Compound	Symmetry	System	Method	Remark	Computed band gap [eV]	experiment
perovskite potassium nickel trifluoride	#221	+1.6% biaxial strain in the (001) plane	r²SCAN	doubtful	0.00	unstrained KNiF3 (cubic perovskite, Pm-3m): band gap = 6.2 eV (approximate value)
Ta3V3B8	Cm	-1.2% biaxial strain in the (001) plane	GGA-PBEsol	-	0.00	-